DFT results

Rb2MgZnAu2Te4 (C222); OFR2 (remark: doubtful: it includes the strain energy of another functional's geometry); formation enthalpy -0.67 eV/atom
MgZrRhIn (F-43m); PBEsol; formation enthalpy -0.49 eV/atom
MgCdZnO3 (C2/m); PBEsol; formation enthalpy -1.68 eV/atom
monoclinic Li10ZnAgCu2 (C2, No. 5); PET-OMat-S (machine-learned potential); formation enthalpy -0.07 eV/atom
monoclinic Zr2SeTe3 (Pm, No. 6), 2D sheet, 1L; LDA (remark: doubtful: it includes the strain energy of another functional's geometry); formation enthalpy -0.91 eV/atom
Al3AsSb2 (P63mc); rSCAN (remark: doubtful: it includes the strain energy of another functional's geometry); formation enthalpy -0.35 eV/atom
BaSr2Zn (P4/mmm); HSE06 (remark: doubtful: it includes the strain energy of another functional's geometry); formation enthalpy -0.05 eV/atom
ε1-tricopper germanide; SevenNet-0 (machine-learned potential); formation enthalpy -0.01 eV/atom
trigonal RaCd2P2 (P-3m1, No. 164); BEEF-vdW (remark: doubtful: it includes the strain energy of another functional's geometry); formation enthalpy -0.53 eV/atom
rhombohedral Cd4Al3GaBi4Te4 (R3m, No. 160); SevenNet-0 (machine-learned potential); formation enthalpy -0.21 eV/atom
trigonal Pt2ZnGa2 (P-3m1, No. 164); PBEsol; formation enthalpy -0.57 eV/atom
LaTiPt2Zn (I-4m2); r2SCAN; formation enthalpy -0.95 eV/atom
HfCu2In (Fm-3m); PET-OMAD-S (machine-learned potential); formation enthalpy -0.20 eV/atom
tetragonal V5Te4 (I4/m, No. 87); MACE-MPA-0 (machine-learned potential); formation enthalpy -0.30 eV/atom
cubic Al4PN3 (Pm-3m, No. 221); r2SCAN (remark: doubtful); formation enthalpy -0.65 eV/atom
monoclinic Pb3Hg3SeS5 (Cm, No. 8); PET-OMAD-S (machine-learned potential); formation enthalpy -0.29 eV/atom
monoclinic Bi2Sb4Se3Te6 (Cm, No. 8); HSE06+D3(BJ) (remark: doubtful: it includes the strain energy of another functional's geometry); formation enthalpy -0.22 eV/atom
triclinic Zn3As2O8 (P-1, No. 2); r2SCAN; formation enthalpy -1.54 eV/atom
monoclinic CuAgSnS2Se (P21, No. 4); PBEsol; formation enthalpy -0.27 eV/atom
KHgSe (C2/m); r2SCAN; formation enthalpy -0.80 eV/atom
CdHg2Zn2Se5 (R3m); r2SCAN; formation enthalpy -0.56 eV/atom
orthorhombic Cd2ZnSSe2 (Cmc21, No. 36); GAM (remark: doubtful: it includes the strain energy of another functional's geometry); formation enthalpy -0.53 eV/atom
monoclinic LaYTaNbO8 (C2, No. 5); r2SCAN; formation enthalpy -3.53 eV/atom
Ru4CoAl5 (P4/mmm); PBEsol; formation enthalpy -0.62 eV/atom